Relaxed structures from a DFT study of interstitial F in Ge4Se3S (P-1)

They can include metastable forms and reference structures, such as a clean host or a free molecule. Learned potentials proposed many of the starting structures, and made any amorphous part.

A periodic cell (FGe32S8Se24, charge -1), relaxed in r2SCAN+rVV10 with forces of up to 0.11 eV/Å left:
65
Lattice="-11.7588 0.0165 -0.0215 3.5389 -2.9523 -10.8487 -3.7098 -11.5476 0.0072" pbc="T T T"
Ge -11.713 -13.442 -9.503
Ge -5.883 -13.4 -9.477
Ge -6.973 -7.642 -9.511
Ge -1.078 -7.648 -9.522
Ge -9.308 -10.578 -9.417
Ge -3.456 -10.556 -9.425
Ge 1.367 -4.791 -9.381
Ge -4.527 -4.736 -9.391
Se -8.384 -13.752 -9.183
Se -2.466 -13.81 -9.158
Se -5.967 -10.879 -9.165
Se -0.063 -10.928 -9.157
Se -9.461 -8.026 -9.2
Se -3.582 -8.018 -9.218
Se -1.152 -5.124 -9.182
Se -7.046 -5.121 -9.139
S -3.003 -10.912 -7.058
S -8.88 -10.91 -7.019
Se -6.542 -7.955 -7.005
Se -0.657 -7.967 -7.02
S -9.952 -5.15 -7.02
S -4.076 -5.097 -7.017
Se -7.616 -2.197 -6.965
Se -1.733 -2.181 -6.971
Ge -8.806 -13.327 -6.673
Ge -2.925 -13.314 -6.669
Ge -6.49 -10.492 -6.661
Ge -0.635 -10.501 -6.671
Ge -9.902 -7.564 -6.695
Ge -4.019 -7.513 -6.726
Ge -7.57 -4.735 -6.651
Ge -1.684 -4.724 -6.681
Ge -10.151 -9.79 -4.083
Ge -4.599 -9.639 -4.062
S -2.339 -8.97 -4.125
Ge -7.923 -6.957 -4.11
Ge -2.191 -6.634 -4.102
Ge -11.297 -4.021 -4.107
Ge -5.454 -3.908 -4.086
Ge -8.957 -1.195 -3.963
Ge -3.048 -1.092 -4.025
Se -10.116 -12.334 -3.782
S -7.785 -9.382 -3.803
Se -11.361 -6.545 -3.811
Se -5.411 -6.475 -3.814
S -8.909 -3.705 -3.781
Se -4.222 -12.195 -3.741
S -3.074 -3.505 -3.725
Ge -12.807 -10.229 -2.516
Se -10.565 -9.416 -1.564
Se -4.91 -9.312 -1.559
Se -8.345 -6.573 -1.615
Se -2.519 -6.418 -1.588
Se -11.886 -3.619 -1.626
Se -5.987 -3.604 -1.593
Se -3.504 -0.66 -1.548
Ge -7.429 -9.642 -1.391
Ge -8.535 -3.973 -1.419
Se -9.31 -1.086 -1.408
Ge -10.838 -6.928 -1.307
Ge -5.013 -6.799 -1.292
Ge -2.643 -3.907 -1.349
Ge -5.994 -1.077 -1.274
Ge -0.06 -1.127 -1.236
F -13.702 -9.477 -1.127

A periodic cell (FGe32S8Se24, charge +1), relaxed in r2SCAN+rVV10 with forces of up to 0.13 eV/Å left:
65
Lattice="-11.7588 0.0165 -0.0215 3.5389 -2.9523 -10.8487 -3.7098 -11.5476 0.0072" pbc="T T T"
Ge -11.762 -13.442 -9.579
Ge -5.888 -13.436 -9.553
Ge -6.943 -7.624 -9.576
Ge -9.318 -10.537 -9.52
Ge -1.077 -7.667 -9.51
Ge -4.533 -4.773 -9.47
Ge 1.324 -4.779 -9.476
Ge -3.441 -10.583 -9.436
Se -8.385 -13.791 -9.304
Se -2.516 -13.799 -9.27
Se -5.956 -10.913 -9.25
Se -0.088 -10.914 -9.28
Se -9.455 -7.991 -9.303
Se -3.571 -8.047 -9.265
Se -7.053 -5.111 -9.295
Se -1.189 -5.137 -9.27
S -8.899 -10.852 -7.151
S -2.986 -10.944 -7.074
Se -6.527 -7.96 -7.066
S -10.002 -5.11 -7.133
S -4.087 -5.15 -7.104
Se -7.624 -2.19 -7.097
Se -1.746 -2.236 -7.057
Se -0.658 -7.996 -7.018
Ge -2.93 -13.373 -6.763
Ge -8.806 -13.277 -6.803
Ge -0.604 -10.553 -6.764
Ge -6.519 -10.494 -6.779
Ge -9.912 -7.505 -6.783
Ge -4.007 -7.549 -6.784
Ge -1.699 -4.775 -6.792
Ge -7.597 -4.747 -6.8
F -5.936 -3.529 -4.86
Ge -4.333 -9.803 -4.192
Ge -10.274 -9.685 -4.177
Ge -1.989 -6.997 -4.221
Ge -7.982 -6.878 -4.163
Ge 0.449 -3.996 -4.206
Ge -9.018 -1.128 -4.219
Ge -3.16 -1.132 -4.191
Se -4.349 -12.333 -3.864
Se -10.214 -12.22 -3.899
Se -11.236 -6.521 -3.908
S -8.942 -3.557 -3.885
S -1.954 -9.398 -3.847
S -7.873 -9.28 -3.844
Se -5.367 -6.577 -3.793
S -2.978 -3.594 -3.716
Ge -5.083 -4.272 -3.511
Se -10.77 -9.353 -1.682
Se -4.86 -9.436 -1.685
Se -8.36 -6.413 -1.664
Se -11.755 -3.616 -1.695
Se -9.448 -0.687 -1.712
Se -3.6 -0.627 -1.696
Se -2.377 -6.559 -1.645
Ge -13.294 -9.706 -1.469
Ge -7.405 -9.65 -1.466
Ge -8.625 -3.9 -1.513
Se -6.039 -3.494 -1.513
Ge -10.859 -6.825 -1.377
Ge -6.09 -0.881 -1.416
Ge -0.168 -1.091 -1.342
Ge -2.417 -4.075 -1.162
Ge -4.835 -6.987 -1.14
